- Co substituting for Si at the (113) twin boundary in C54 TiSi2, most stable site, one solute atom per 0.72 nm², with a the shortest axis and c the longest: r2SCAN solute-to-nearest-Si distance for the Co solute 2.22 angstrom, solute-to-nearest-Ti distance for the Co solute 2.57 angstrom, Bader charge of the Co solute -1.07 e, μ_Hirshfeld(Co solute) 0.00 μ_B, Voronoi cell volume of the Co solute 11.3 Å^3